We ran DFT-LDA on HfZr2Ru3Co3Al3 (space group Imm2) (remark: doubtful: it includes the strain energy of another functional's geometry) and found that its energy of mixing from HfRuCoAl and ZrRuCoAl in the F-43m structure is 0.380 meV/atom.